First-principles data

When the tellurium recoil atom in Sb2Te3 (antimony(III) telluride) (tetradymite structure, site with 3 Sb neighbours, 140 atoms, T = 0 K, r2SCAN+rVV10 lattice, knock-on along [-1 0.34 0.66 -0.45] at 100° to the closest bond direction, path passing 1.7 Å from the Te atom 3.5 Å ahead, one run, E_PKA = 22.6 eV) is calculated with r2SCAN molecular dynamics (remark: an atom ends near the limit at which its site counts as vacant), the final number of antimony vacancies (V_Sb) is 1 and the final number of tellurium vacancies (V_Te) is 0.00.